First-principles data

LaPdSn₂ (#63), r2SCAN structure, axes a < c < b | DFT-HSE06 | average carrier speed at the Fermi level 7.67 ×10⁵ m/s
H-loss channel forming InHBr⁻ in DEA to gaseous InH₂Br | r2SCAN-D4//ωB97X-D3(BJ) (remark: not checked against measurements) | thermodynamic threshold (T = 0 K) 0.64 eV
one added water molecule (whole or as two hydroxyls) in amorphous Ga-Zn oxide (Ga:Zn = 2:1), at a site beside a void where it rests at charge 0 as two hydroxyls, with O bonded to Ga at 1.87 Å, Zn at 2.06 Å, and O bonded to Ga at 1.88 Å, Zn at 2.05 Å, Fermi level at the conduction band minimum, against water vapour | DFT-r2SCAN (remark: a learned potential made the glass; not checked against measurements, and a related check on crystals missed; without dispersion; one site in one model) | energy of formation for charge state 0 -1.04 eV
a shorted capacitor of polar (Pca21) ZrO2 (001) between Ti(0001) electrodes, 8 cation planes thick, hcp Ti strained to fit the film, abrupt single-domain model, polarization counted from cubic fluorite, at the interface that the polarization points away from | r2SCAN+rVV10 (remark: not checked against measurements; the film became distorted at an interface) | areal density of contacts between oxygen in the film and titanium in the electrode 22.5 per nm² | shortest O(film)–Ti(electrode) distance 2.06 Å | mean contact distance between the film's oxygen and the electrode's titanium atoms 2.14 Å | areal density of contacts between zirconium in the film and titanium in the electrode 27.5 per nm² | shortest Zr(film)–Ti(electrode) distance 2.95 Å | mean contact distance between the film's zirconium and the electrode's titanium atoms 3.45 Å
OH adlayer on the Rh(211) surface, 1.07 nm² cell | optB88-vdW//rev-vdW-DF2 | integral formation energy per adsorbate at 15.9 nm⁻², H₂O(g)/H₂(g) references -0.02 eV | integral formation energy per adsorbate at 16.9 nm⁻², H₂O(g)/H₂(g) references 0.03 eV
the reaction Ru(chd)(CO)* → Ru(CO)* + chd* on Ru(10-11), chd: 1,3-cyclohexadiene | rev-vdW-DF2 (remark: close to its periodic image, so may depend on the cell's size; the barrier may be too low, as DFT didn't follow the whole path; DFT didn't follow the whole path) | Ru-C bond length in the transition state (breaking bond) 3.44 Å | absolute value of the transition-state imaginary frequency, frozen slab 45 cm-1 | net Bader charge of the adsorbate at the transition state -0.75 e | zero-point energy contribution to the forward activation barrier -0.04 eV
amorphous phase of InGaZnO₄ (3 K/ps quench), In atom (bonded to 6 O; 2.83 Å from the defect) at interstitial H (charge -1; as H on metal; nearest metals Zn at 1.6 Å, Zn at 1.9 Å, In at 2.5 Å, Zn at 2.7 Å and In at 2.8 Å) | DFT-r2SCAN (remark: not checked against measurements; a learned potential made the glass; usually not the lowest form at this charge; includes a lasting rearrangement of the glass; without the cell's charged background, about 0.2 eV higher per unit of positive charge; with the core hole its sign may differ) | initial-state In 1s core-level shift (CLS) from the mean In binding energy in the defect-free film -0.12 eV | initial-state contribution to the In 1s binding energy shift, referenced to the same atom with no defect present 0.01 eV
the reaction SiOC(CF3)(CHC(CF3)(O))* → hfac* + Si* on Ir(211), hfac: hexafluoroacetylacetonate | harmonic transition-state theory on r2SCAN+rVV10//rev-vdW-DF2 (remark: the same calculation in rev-vdW-DF2 missed its lab check on barriers) | log₁₀ of the forward rate constant kf (s⁻¹) at 200 °C -1.5 | log₁₀ of the forward rate constant kf (s⁻¹) at 300 °C 1.2 | log₁₀ of the forward rate constant kf (s⁻¹) at 400 °C 3.1 | log10 of the site-normalized backward rate constant in s⁻¹ at unit coverages, 300 °C 4.4
amorphous WO3 with 4.1 OH per nm² (a model of tungsten's native oxide) versus methylated amorphous SiO2 (a model of SiOCH), with 2.8 Si-CH3 and 1.4 OH per nm², initial uptake of bis(ethylcyclopentadienyl)ruthenium with no inhibitor, precursor at 10 Pa | transition-state theory on rev-vdW-DF2//r2SCAN+rVV10 (no better than guessing on published processes) (remark: this method missed its lab check on sticking probabilities; first steps on ideal surfaces, not a film's selectivity; one patch of a glass that a learned potential made; the limits are for a further step that takes 1 s or no time; the slab may have a lower form; this approach missed its lab check on selectivity; uptake on SiOCH may be too high; uptake on oxidised W may be too low) | lower-bound log₁₀ uptake-rate ratio, oxidised W/SiOCH, at 150 °C 8.9 | upper bound of the log10 uptake-rate ratio of oxidised W to SiOCH at 150 °C 11.8
reaction Al(C2H5)* → Al* + C2H5* on Al-terminated Al3Ti(110) | harmonic transition-state theory on optB88-vdW//rev-vdW-DF2 (remark: the same calculation in rev-vdW-DF2 missed its lab check on barriers) | log₁₀ of the forward rate constant kf (s⁻¹) at 200 °C 1.3 | log₁₀ of the forward rate constant kf (s⁻¹) at 300 °C 3.3 | log₁₀ of the forward rate constant kf (s⁻¹) at 400 °C 4.6 | log10 of the site-normalized backward rate constant in s⁻¹ at unit coverages, 300 °C 7.4
the aqueous equilibrium [MoO2F3(H2O)]⁻ ⇌ [MoO2F3(OH)]²⁻ + H⁺ | r2SCAN-D4/SMD//B3LYP-D4 with no outer waters and a literature proton hydration energy (remark: the same calculation in ωB97M-V/SMD missed its lab check; the method's mean absolute error on like measurements is 4.0 log units) | acidity constant pK_a at 25 °C 10.5
splitting of chemisorbed SiClN(CH₃)₂ into adsorbed SiN(CH₃)₂ and a chlorine adatom on Si-terminated Mo₅Si₃(110) | RPBE//rev-vdW-DF2 | activation energy from the adsorbed reactant 0.48 eV
SiBr2Cl2 adsorbed on Si-terminated TaSi2(10-12) | RPBE//rev-vdW-DF2 (remark: the same calculation in rev-vdW-DF2 missed its lab check) | energy of adsorption (negative = exothermic) 0.25 eV | formation energy with HCl(g), SiH₄(g), HBr(g) and H₂(g) as reference species -2.43 eV
SiH3N(CH3)2 adsorbed on Si-terminated tetragonal WSi2(112) | RPBE//rev-vdW-DF2 (remark: the same calculation in rev-vdW-DF2 missed its lab check) | energy of adsorption (negative = exothermic) -0.24 eV | formation energy with CH₄(g), NH₃(g), SiH₄(g) and H₂(g) as reference species 1.89 eV
HCl adsorbate on β-phase Si₃N₄(0001) with 6.0 Cl and 6.0 NH per nm², coverage 0.67 per nm², intact | RPA+rSE@PBEsol//r2SCAN+rVV10 (remark: not checked against measurements) | adsorption energy, defined as E(adsorbate/surface) − E(surface) − E(free adsorbate) -0.15 eV
In-Zn-O in the amorphous phase (In:Zn at. ratio 1:1), O atom (neighbours Zn at 2.06 Å (which has 4 O), Zn at 2.07 Å (5 O), In at 2.07 Å (5 O), In at 2.19 Å (5 O); 2.52 Å from the defect) at an O vacancy (charge +2; the missing O was bonded to 3 In and 1 Zn; nearest metals Zn at 2.1 Å, In at 2.4 Å, In at 2.6 Å, In at 2.7 Å and Zn at 2.8 Å) | r2SCAN ΔSCF (remark: not checked against measurements; a learned potential made the glass; without the cell's charged background, about 0.2 eV higher per unit of positive charge) | EB(O 1s) − ⟨EB(O 1s, defect-free film)⟩ 0.33 eV
t-phase ZrO₂ (P42/nmc) with 12.5% Gd (cation-site basis) and 3.12% compensating O vacancies (O-site basis), clamped to the polar phase's (111) plane at -2% biaxial strain, in its own lowest orientation, one quasi-random Zr28Gd4O62 cell | r2SCAN+rVV10 (remark: the tetragonal cell is distorted, and is tetragonal only on average) | effective coordination of Gd atoms 7.8 | mean bond length around Gd 2.354 Å | effective coordination of Zr atoms 6.8 | mean bond length around Zr 2.151 Å | effective coordination of O atoms 3.5 | mean bond length around O 2.170 Å
substitutional N on the O site in amorphous In-Zn-O (In:Zn = 1:2), at an O site originally bonded to Zn at 1.88 Å, In at 2.03 Å, In at 2.05 Å | DFT-HSE06 (remark: a learned potential made the glass; not checked against measurements, and a related check on crystals missed; one site in one model) | charge-state transition level (−1/+1) referenced to the VBM 1.28 eV
corundum (Al₂O₃), phosphorus-on-aluminum substitution, in its lowest form at each charge | DFT-HSE06 (remark: not checked against measurements) | charge-state transition level (−1/0) referenced to the VBM 6.14 eV | linear pressure coefficient of ε(0/-1) − E_VBM 19 meV/GPa | pressure coefficient of EC − ε(0/-1) 33 meV/GPa
uncovered (110) face of tungsten, surface W atom (bonded to 10 W, and to F and Cl of the adsorbate; 0.1 Å above the adsorbate-free surface's top heavy atom) beside reacted ClF3 (split into Cl (on W) and 3 × F (on W)), coverage 0.88 per nm² | RPBE ΔSCF on r2SCAN+rVV10 geometries (remark: its lab check passed, but had no case like this; other products may be lower) | BE(W 4f7/2) relative to the Fermi edge with single-line experimental calibration 31.42 eV | EB(W 4f7/2) − EB(substrate W 4f7/2) 0.02 eV
a-SiCN:H (39 at.% H, Si₃₆N₂₂C₂₈H₅₄), reaction Si-CH3 + HCl → Si-Cl + CH4 of one molecule with one Si-CH3 bond, at one 1.87 Å bond picked for a low transition state, with the attacked Si bonded to 1 N and 3 C, and the leaving C to 3 H and 1 Si at angles of 111°, 111° and 112° to the bond | transition-state theory on r2SCAN+rVV10 (remark: not checked against measurements; the glass is a bond-switching model; the highest of 2 saddles; a higher saddle may lie on the way; no tunnelling or back reaction) | log10 of the frequency factor in s⁻¹ at 900 °C, zero-point term included 12.0
aqueous cleavage of the Si-O bond of Si(CH3)3-OSi(OH)3 (a cluster model of a silylated oxide or low-k film) by HF with H3O⁺, 3 further explicit waters, etchant at 1 mol/L, its parts already together, direct path with no adduct | B3LYP-D4/C-PCM (remark: this method missed its lab check) | ΔG at 25 °C from the lower to the upper of the two points defining the ωB97M-V barrier 102.1 kJ/mol
diamond cubic Si, zirconium at an interstitial site, net spin 2 μB at charge +2 and 3 μB at charge +1 | DD-r2SCAN (remark: the spin is unsure) | charge-state transition level (+1/+2) referenced to the VBM 0.22 eV | charge-state transition level (+1/+2) under the CBM 0.93 eV [lab value: Si (Fd-3m): defect level above the valence band = 0.32 eV (single crystal, for Zr, double donor, interstitial Zr, DLTS), defect level above the valence band = 0.32 eV (single crystal, for Zr, double donor, interstitial, DLTS)]
Si-O bond-breaking reaction in wet etching of As-doped oxide (modeled as a SiF₃-OAs(OH)₂ cluster) by aqueous HF₂⁻, 3 further explicit waters, etchant at 1 mol/L, associative path | ωB97M-V/SMD//B3LYP-D4 (remark: this method missed its lab check) | electronic energy of INT3 (adduct) relative to the separated reactants -95.4 kJ/mol | electronic energy of the fourth transition state relative to the separated reactants (Si-F forms and H transfer) -73.1 kJ/mol | electronic energy of INT4 (adduct) relative to the separated reactants -105.4 kJ/mol | electronic energy of the fifth transition state relative to the separated reactants (3 H transfers) -104.0 kJ/mol | ΔEel(INT5, adduct) vs. separated reactants -129.3 kJ/mol | electronic energy of the sixth transition state relative to the separated reactants (Si-O breaks) -98.8 kJ/mol